Computed values

r²SCAN+rVV10 shifted to the HSE06 gap gives TlSrSeCl [#160] a refractive index at 589 nm (across c) of 2.33 and a refractive index at 589 nm (along c) of 2.31.

r²SCAN shifted to the HSE06 gap gives Cs2U3HfO12 [R-3m] a refractive index at 589 nm (across c) of 2.03 and a refractive index at 589 nm (along c) of 2.02.

r²SCAN+U shifted to the HSE06 gap gives CdCrO3 [#2] a refractive index at 589 nm (at 62° from b) of 2.54, a refractive index at 589 nm (at 41° from b) of 2.80 and a refractive index at 589 nm (at 10° from a) of 3.40.

r²SCAN shifted to the HSE06 gap gives PrZn2PN4 [#121] a refractive index at 589 nm (across c) of 2.53 and a refractive index at 589 nm (along c) of 2.42.

r²SCAN shifted to the HSE06 gap predicts that Na6Ge2S7 [#15] has a refractive index at 589 nm (at 47° from a) of 2.08, a refractive index at 589 nm (at 32° from c) of 2.09 and a refractive index at 589 nm (along b) of 2.10.

r²SCAN shifted to the HSE06 gap predicts that Pa2OF8 [#12] has a refractive index at 589 nm (at 8° from c) of 1.62, a refractive index at 589 nm (along b) of 1.64 and a refractive index at 589 nm (nearly perpendicular to the bc plane) of 1.82.

r²SCAN shifted to the HSE06 gap gives SnB4S7 [#31] a refractive index at 589 nm (along a) of 2.88, a refractive index at 589 nm (along b) of 2.81 and a refractive index at 589 nm (along c) of 2.74.

r²SCAN shifted to the HSE06 gap+SOC gives Pb4GeS5 [#79] a refractive index at 589 nm (across c) of 4.56 and a refractive index at 589 nm (along c) of 4.24.

r²SCAN+rVV10 shifted to the HSE06 gap predicts that TlAgPaTe3 [Cmcm] has a refractive index at 589 nm (along a) of 3.33, a refractive index at 589 nm (along b) of 3.12 and a refractive index at 589 nm (along c) of 3.28.

r²SCAN+rVV10 shifted to the HSE06 gap gives C15H13N3O2S [#2] a refractive index at 589 nm (at 23° from a) of 1.72, a refractive index at 589 nm (at 30° from c) of 2.01 and a refractive index at 589 nm (at 28° from b) of 2.75.

r²SCAN shifted to the HSE06 gap+SOC gives BiMoO4Cl [C2/m] a refractive index at 589 nm (along b) of 2.13, a refractive index at 589 nm (along c) of 2.20 and a refractive index at 589 nm (perpendicular to the bc plane) of 2.29.

r²SCAN shifted to the HSE06 gap gives BaHgBe2F8 [#12] a refractive index at 589 nm (along b) of 1.47, a refractive index at 589 nm (at 16° from a) of 1.48 and a refractive index at 589 nm (at 21° from c) of 1.50.

r²SCAN+U+rVV10 shifted to the HSE06 gap predicts that Cs2MnBr4 [#62] has a refractive index at 589 nm (along a) of 1.77, a refractive index at 589 nm (along b) of 1.75 and a refractive index at 589 nm (along c) of 1.75.

r²SCAN+rVV10 shifted to the HSE06 gap gives Tl3Nd2HoS6 [#12] a refractive index at 589 nm (along b) of 2.76, a refractive index at 589 nm (along a) of 2.76 and a refractive index at 589 nm (perpendicular to the ab plane) of 2.82.

r²SCAN shifted to the HSE06 gap gives Na3EuTi2Nb2O12 [#1] a refractive index at 589 nm (at 27° from b) of 2.11, a refractive index at 589 nm (along c) of 2.15 and a refractive index at 589 nm (at 27° from a) of 2.18.

r²SCAN+rVV10 shifted to the HSE06 gap predicts that NaTlPuBr6 [P-31c] has a refractive index at 589 nm (across c) of 1.91 and a refractive index at 589 nm (along c) of 2.00.